Relaxed structures from a DFT study of these cases:
- the step along [010] on the (100) surface of W (Im-3m); unreconstructed, one layer high, from the vicinal (701) surface with terraces 11.1 Å wide
- the (701) surface of W (Im-3m); unreconstructed, vicinal to (100)

They can include metastable forms, forms that only their symmetry keeps from distorting, and reference structures, such as a clean host or a free molecule. Many lattices were held, and may come from another functional.

A slab (40 W atoms), relaxed in PBEsol:
40
Lattice="3.1565 0 0 1.5782 11.1599 0 0 0 29.4" pbc="T T F"
W 3.157 5.999 6.195
W 3.156 9.105 6.607
W 1.578 1.102 7.045
W 1.578 4.287 7.315
W 1.578 7.381 7.777
W 1.578 10.501 8.198
W 3.156 2.458 8.631
W 3.156 5.566 9.131
W 3.156 8.7 9.608
W 1.578 0.674 10.025
W 1.578 3.779 10.445
W 1.578 6.916 10.902
W 1.578 10.049 11.342
W 3.156 2.011 11.794
W 3.157 5.131 12.246
W 3.156 8.254 12.705
W 1.578 0.224 13.139
W 1.578 3.35 13.572
W 1.578 6.472 14.029
W 1.578 9.597 14.474
W 3.156 1.563 14.926
W 3.157 4.688 15.371
W 3.156 7.81 15.828
W 3.156 10.936 16.261
W 1.578 2.906 16.695
W 1.578 6.029 17.154
W 1.578 9.149 17.606
W 3.156 1.111 18.058
W 3.157 4.244 18.498
W 3.156 7.381 18.955
W 3.156 10.486 19.375
W 1.578 2.46 19.792
W 1.578 5.593 20.269
W 1.578 8.702 20.769
W 3.156 0.659 21.202
W 3.156 3.779 21.623
W 3.156 6.873 22.085
W 3.156 10.058 22.355
W 1.578 2.055 22.793
W 1.578 5.161 23.205

A slab (29 W atoms), relaxed in PBEsol:
29
Lattice="3.1565 0 0 1.5782 11.1599 0 0 0 24.5" pbc="T T F"
W 3.156 0.878 6.204
W 3.156 3.978 6.617
W 3.156 7.142 7.057
W 3.156 10.322 7.331
W 1.578 2.252 7.789
W 1.578 5.369 8.2
W 1.578 8.487 8.632
W 3.156 0.435 9.139
W 3.156 3.564 9.622
W 3.156 6.697 10.047
W 3.156 9.813 10.465
W 1.578 1.783 10.92
W 1.578 4.914 11.341
W 1.578 8.04 11.781
W 0 0 12.25
W 3.156 3.12 12.719
W 3.156 6.246 13.159
W 3.156 9.377 13.58
W 1.578 1.347 14.035
W 1.578 4.463 14.453
W 1.578 7.596 14.878
W 1.578 10.724 15.361
W 3.156 2.673 15.868
W 3.156 5.791 16.3
W 3.156 8.908 16.711
W 1.578 0.838 17.169
W 1.578 4.018 17.443
W 1.578 7.182 17.883
W 1.578 10.282 18.296
